Calculated properties

Q: What does rVV10 give for rhombohedral Ge₂SSe (space group #160) (remark: without LO-TO splitting)?
A: The maximum zone-center phonon frequency (no LO-TO splitting) is 273 cm⁻¹.

Q: What does PET-OMat-S+D3(BJ) (machine-learned potential) give for tetragonal La₂SnN₂Se₂ (space group #139) (remark: without LO-TO splitting)?
A: The maximum zone-center phonon frequency (no LO-TO splitting) is 676 cm⁻¹.

Task: estimate the PET-MAD-S 1.6 (machine-learned potential) result for rhombohedral Ga₄SnSe₈ (space group #160) (remark: without LO-TO splitting).
Answer: maximum zone-center phonon frequency (no LO-TO splitting) 256 cm⁻¹

Task: estimate the PET-OMat-S (machine-learned potential) result for orthorhombic Nb₂WCo₄Ni (space group #47) (remark: without LO-TO splitting).
Answer: maximum zone-center phonon frequency (no LO-TO splitting) 243 cm⁻¹

Task: estimate the rVV10 result for monoclinic C₆H₆BrN (space group #11) (at 6 GPa) (remark: without LO-TO splitting).
Answer: maximum zone-center phonon frequency (no LO-TO splitting) 3167 cm⁻¹

Q: What does r²SCAN give for tetragonal HfCr₄Al₃ (space group #123) (remark: without LO-TO splitting)?
A: The maximum zone-center phonon frequency (no LO-TO splitting) is 317 cm⁻¹.

Q: What does GFN1-xTB (tight binding) give for HfTi3S8 (space group C2/m) (remark: without LO-TO splitting)?
A: The maximum zone-center phonon frequency (no LO-TO splitting) is 363 cm⁻¹.

Q: What does GFN1-xTB (tight binding) give for tetragonal Pt₈Cd (space group #139) (remark: without LO-TO splitting)?
A: The maximum zone-center phonon frequency (no LO-TO splitting) is 133 cm⁻¹.

Task: estimate the r²SCAN result for cubic UV₂ (space group #227) (remark: without LO-TO splitting).
Answer: maximum zone-center phonon frequency (no LO-TO splitting) 331 cm⁻¹

Task: estimate the HSE result for tetragonal Ta₂Mn (space group #139) (remark: without LO-TO splitting).
Answer: maximum zone-center phonon frequency (no LO-TO splitting) 282 cm⁻¹

Q: What does PET-OMat-S (machine-learned potential) give for ScTi4Al5 (space group P4/mmm) (remark: without LO-TO splitting)?
A: The maximum zone-center phonon frequency (no LO-TO splitting) is 299 cm⁻¹.

Q: What does GGA-PBEsol give for monoclinic In₃GaP₃Bi (space group #8) (remark: without LO-TO splitting)?
A: The maximum zone-center phonon frequency (no LO-TO splitting) is 333 cm⁻¹.